Calculated properties

compound & space group & system & functional & remark & mean electron effective mass [m_e] \\
\hline
GaSc$_2$YN$_4$ & Cm & - & r2SCAN & - & 0.35 \\
ordered Sn$_{0.5}$Ge$_{0.5}$Se & Pmn2$_1$ & uniaxially strained by +0.5% along [100] & rev-vdW-DF2 & doubtful & 0.23 \\
C$_4$H$_{10}$ & P2$_1$/c & under 3 GPa & GLLB-SC & doubtful & 1.71 \\
C$_{10}$H$_{12}$N$_2$O$_8$S$_2$ & P$\bar{1}$ & +1% isotropic strain within the (001) plane & rVV10 & doubtful & 6.11 \\
Na2InBiI6 & R3 & - & r2SCAN & doubtful & 0.63 \\
KB2SbO6 & R-3 & - & r2SCAN & - & 0.82 \\
hafnium trisulfide & P2$_1$/m & uniaxially strained by -3% along [100] & HSE06+D3 & - & 0.60 \\
CdSiP2 & I-42d & -2.4% uniaxial strain along [110] & vdW-DF-cx & - & 0.33 \\